| Compound | System | Theory | Remark | Result |
|---|---|---|---|---|
| V_O defect in the interface region of a-Al2O3 on a-InGa3Zn2O8 | 0.8 Å into the amorphous InGa3Zn2O8 from interface 2, at a site bonded to 1 Al + 2 Ga, Fermi level at the VBM of amorphous InGa3Zn2O8, against O2 molecules | DFT-HSE06 | one site in one model; not checked against measurements | defect formation energy in charge state 0 4.92 eV |
| gas-phase reaction SiCl3N(C(CH3)(NCH3))(CH3) → CH3NC(CH3)NCH2 + SiHCl3 | - | r2SCAN-D4//PBE0-D3(BJ) | not checked against measurements | reaction enthalpy at 298 K 215.2 kJ/mol |
| adsorbate-free GaN(10-10) | ordered monolayer of the thiol C12H26S (R-SH → RS* + H*, R = dodecyl, H* on a surface anion), 3.04 molecules per nm², 1 per cell | rev-vdW-DF2 | not checked against measurements | average reaction energy per adsorbate (uncoated surface and gas as reference, negative = favourable) -3.63 eV; energy change per unit area on reaction of the gas with the uncoated surface (negative if energy is released) -11.0 eV/nm² |
| w-AlN | Cr at an interstitial site (Cr_i) | DFT-r2SCAN | a lower state may be missing | μ_Cr in the PAW sphere at defect charge state q = +1 0.80 μB |